DFT results

According to r2SCAN on r2SCAN+rVV10 geometries, a surface Ir atom (bonded to 9 Ir, and to P of the adsorbate; 0.1 Å above the adsorbate-free surface's top heavy atom) beside intact adsorbed PH3 on clean Ir(111) (coverage 0.98 per nm²) (remark: at best metastable, as a reacted form is lower) has a Bader charge on Ir in the ground state of -0.17 e and an Ir Bader charge (core-hole state, incl. hole charge) of -0.31 e.